DFT (PBEsol) run on WMoSO3 (Amm2) finished: electronic density of states near the Fermi level (within about 0.4 eV) = 0.388 states/eV per atom
DFT (PBEsol) run on TiNbCu₂ (P2/m, #10) finished: electronic density of states near the Fermi level (within about 0.2 eV) = 0.818 states/eV per atom
r²SCAN+D3(BJ) run on InGaS₂ (P6₃mc, #186), sheet, 2 layers thick (remark: doubtful) finished: hole effective mass (harmonic mean over directions) = 4.108 m_e
PET-OMAD-S+D3(BJ) (machine-learned potential) run on W₂S₃Se (Cm, #8), sheet, 2 layers thick finished: energy of cleavage = 0.95 J/m²
DFT-LDA run on HfZrN₂I₂ (R3m, #160), sheet, 2 layers thick finished: calculated E_gap = 0.54 eV
DFT (PBE) run on (110) CaF2-type NiSi₂ surface, 5.7 Å slab (remark: doubtful: it includes the strain energy of another functional's geometry) finished: E_surf = 1.29 J/m²
DFT (PBE) run on BaSrHfZrO₆ (P2/m, #10) (remark: doubtful: the cell and its end members may not have kept one structure) finished: energy relative to the composition-weighted average of BaSrZr₂O₆ and BaSrHf₂O₆ in their Cmmm forms = 0.109 meV atom⁻¹
r2SCAN meta-GGA run on CoCuSn₂ (P-3m1, #164), Zn replacing Co, dopant: Zn, 16.7% finished: electronic density of states near the Fermi level (within about 0.4 eV) = 0.558 states/eV per atom
DFT (PBEsol) run on Ga₂AsSb (Cm, #8) finished: electronic density of states near the Fermi level (within about 0.4 eV) = 0.048 states/eV per atom
r2SCAN meta-GGA run on KInTe₂ (I4/mcm, #140), neutral Te vacancy, 32-atom cell, μi = μi(pure element) finished: formation enthalpy = 2.23 eV
DFT (PBEsol) run on (010) ZrTiO₄ surface (P2₁2₁2, #18), 10.3 Å slab finished: VBM depth below vacuum = 6.60 eV
revTPSS run on (010) PbTe surface (P6₃/mmc, #194), 11.6 Å slab finished: calculated direct gap Eg,dir = 0.462 eV; vs experiment: bulk PbTe (rocksalt, Fm-3m): smallest direct gap 0.32 eV (300 K)
DFT (PBE) run on ScTaO4 (Cmmm), neutral Sc-on-Ta antisite, under -1.6% of biaxial strain in the (001) plane ({001} on the underlying tetragonal axes), 24-atom cell, from the pure elements (remark: doubtful: it includes the strain energy of another functional's geometry) finished: formation enthalpy = 3.15 eV
r2SCAN meta-GGA run on Ti3CN2 (I4/mmm), neutral Ti vacancy (next to 4 C and 2 N), 30-atom cell finished: electronic density of states near the Fermi level (within about 0.4 eV) = 0.289 states/eV per atom
PET-OMat-S (machine-learned potential) run on 2H-MoSe2 (P63/mmc), neutral Se vacancy, under +3.6% of biaxial strain in the (0001) plane, 24-atom cell, Mo-rich (remark: doubtful: it includes the strain energy of another functional's geometry) finished: formation enthalpy = 2.09 eV
r²SCAN+D3(BJ) run on AlSe (C2/m, #12), sheet, thickness 1 layer finished: energy of cleavage = 0.22 J/m²